| crystal | symmetry | system | method | remark | result |
|---|---|---|---|---|---|
| α-Al2O3 with a hydroxylated (0001) facet carrying terminal OH at 5.1 nm⁻² and bridged OH at 5.1 nm⁻² | - | Cl atom (bonded to Al of the surface) of reacted SiMe3Cl (split into C3H9Si (on O) and Cl (on Al)), surface concentration Γ = 0.73 nm⁻² | r2SCAN ΔSCF on r2SCAN+rVV10 geometries | not checked against measurements; other products may be lower | Cl 2p3/2 binding energy minus that of Cl bonded to Si in gaseous SiMe3Cl -0.29 eV; initial-state part of the Cl 2p3/2 shift (relative to Cl bonded to Si in gaseous SiMe3Cl) 0.59 eV; final-state (screening) part of the Cl 2p3/2 shift (relative to Cl bonded to Si in gaseous SiMe3Cl) -0.88 eV |
| aluminum fluoride | - | Al primary knock-on atom (PKA), α-AlF3, coordination 6 (F), 176-atom cell at 0 K, knock-on direction ≈3° from [10-10] and 40° from the nearest bonded neighbour, miss distance 1.1 Å to the F atom 1.4 Å ahead | r2SCAN molecular dynamics | - | greatest distance of the primary recoil atom from its original site for an initial kinetic energy of 88.7 eV 6.89 angstrom |
| GaN capped with SiO2 on its polar surfaces | - | O vacancy (charge +2; 0.7 Å into the amorphous SiO2 from the interface at the Ga face (0001) of GaN; nearest its centre are N at 2.3 Å, Ga at 2.3 Å and Si at 2.4 Å) in a stack | PBEsol on HSE06 geometries | atoms' shifts narrowly missed their lab check; one small model of the interface | initial-state N 1s binding energy shift due to the defect, for a single atom 3.9 Å from the defect centre 0.88 eV; initial-state Si 2p binding energy shift due to the defect, for a single atom 4.0 Å from the defect centre 1.17 eV; initial-state N 1s binding energy shift due to the defect, for a single atom 4.1 Å from the defect centre 0.73 eV; initial-state Si 2p binding energy shift due to the defect, for a single atom 4.1 Å from the defect centre 1.24 eV; initial-state O 1s binding energy shift due to the defect, for a single atom 4.2 Å from the defect centre 0.66 eV |
| MgZn3Se4 | P-43m | F on Se's site, an ordered alloy, with the pure elements as reservoirs | HSE06 hybrid DFT | not checked against measurements | formation energy (EF = Eg/2) -1.85 eV; lowest-formation-energy charge state at midgap 1 e; formation energy E_f of the defect with charge +1 for a Fermi level at the top of the valence band -3.17 eV; formation energy E_f of the defect with charge -1 for a Fermi level at the top of the valence band 1.44 eV |
| loss of one Cl atom from adsorbed AlClI to the surface, forming AlI* and Cl*, on Al-terminated Ni2Al3(10-11) | - | - | rev-vdW-DF2 | this method missed its lab check | activation energy (Ea) relative to the adsorbed reactant state 0.27 eV |
| amorphous form of In2O3 | - | In atom (with a share of the trapped electrons; neighbours O at 2.10, 2.18 and 2.26 Å; nearest metal In at 2.85 Å; 2.63 Å from the defect) at interstitial H (charge -1; as a hydroxyl; nearest metals In at 2.6 Å, In at 2.7 Å, In at 2.8 Å, In at 3.5 Å and In at 3.6 Å) | HSE06 ΔSCF on r2SCAN geometries | not checked against measurements; a learned potential made the glass; the structure isn't a minimum in HSE06; it may ionize in a larger cell; metals trap two of the electrons, and in HSE06 such forms are almost never as stable as charge +1; includes a lasting rearrangement of the glass; without the cell's charged background, about 0.2 eV higher per unit of positive charge | EB(In 3d) − ⟨EB(In 3d, defect-free film)⟩ -0.22 eV |
| a-In–Ga–Zn–O with cation ratio In:Ga:Zn = 2:1:3 | - | Zn atom (bonded to 4 O; 3.49 Å from the defect) at an O vacancy (charge +2; the missing O was bonded to 2 In and 1 Zn; nearest metals Zn at 2.1 Å, In at 2.4 Å, In at 2.8 Å, Zn at 3.1 Å and Zn at 3.1 Å) | HSE06 on r2SCAN geometries | such values missed their lab check; a learned potential made the glass; includes a lasting rearrangement of the glass | ⁶⁷Zn NQCC (C_Q) 13.6 MHz |
| S_Si defect 5.0 Å beneath the Si/Ti-terminated (210) surface of TiSi | - | axes b < c < a | rev-vdW-DF2 | - | height h of S above the top atoms of the bare surface -5.02 angstrom; displacement Δr of S from its nominal lattice site 0.15 angstrom; shortest S–Ti distance 2.43 angstrom; shortest S–Si distance 2.59 angstrom; q_Bader(S) -1.39 e; maximum host-atom displacement Δr_max 0.12 angstrom |
| beta-silicon nitride | - | (Ge_Si + Hf_Si) complex, μ_tot(q = -1) = 1 μB, μ_tot(q = -2) = 0 μB, q = -2 in a metastable atomic configuration | r2SCAN meta-GGA | one charge is never the lowest (negative U); this method missed its lab check | (1-/2-) CTL above the VBM 4.46 eV; (1-/2-) CTL below the CBM 0.52 eV |
| reaction Ni(CH2CHCH2)(Cp)* → Ni(CH2CCH2)(Cp)* + H* on Si-terminated NiSi2(111) precovered with 7.8 Cl per nm² | - | supercell area of 1.15 nm² | r2SCAN+rVV10//rev-vdW-DF2 | the same calculation in rev-vdW-DF2 missed its lab check on clean surfaces' barriers; the surface itself rearranges; the layer rearranges into a higher form than its reference, and a lower one may exist | activation energy (Ea) relative to the adsorbed reactant state 3.06 eV; transition-state energy relative to the gas-phase reactant 2.33 eV |
| the reaction Ir(CH2CHCH2)3* + O* → Ir(CH2CHCH2)2* + CH2CH(CH2)O* on Ir(111) precovered with 5.0 O per nm² | - | 1.61 nm² cell | harmonic transition-state theory on RPBE//rev-vdW-DF2 | a lower path may have been missed; only an estimate, as no saddle converged; may be too fast, as any rise to the separated fragments isn't counted | lg(kf/s⁻¹) at 200 °C, site-normalised, unit coverages -8.3; lg(kf/s⁻¹) at 300 °C, site-normalised, unit coverages -4.7; lg(kf/s⁻¹) at 400 °C, site-normalised, unit coverages -2.2 |
| amorphous In-Ga oxide (In:Ga = 3:1) | - | In atom (bonded to 5 O and 2 H; to 6 O without the defect; 2.31 Å from the defect) at an O vacancy holding two H (charge 0; as two H on metals; the missing O was bonded to 2 In and 2 Ga; nearest metals Ga at 1.8 Å, In at 2.3 Å, Ga at 2.5 Å, In at 2.6 Å and Ga at 3.5 Å) | HSE06 on r2SCAN geometries | such values missed their lab check, which had only other elements; a learned potential made the glass | ¹¹⁵In quadrupolar coupling constant C_Q -237 MHz |